DFT results

(110)-oriented ZrTaRu surface in I4mm, 11.3 Å thick
functional: DFT-LDA
workfunction: 3.8 eV